| compound | symmetry | method | theoretical bandgap [eV] |
|---|---|---|---|
| Co$_{5}$O$_{4}$(AsO$_{4}$) | No. 216 | r²SCAN+U | 0.81 |